First-principles data

- trigonal Sn3Hf2S10 (P-3m1): MACE-MPA-0+D3(BJ) (machine-learned potential) (remark: without LO-TO splitting) highest-frequency Γ mode without LO–TO splitting 351 cm⁻¹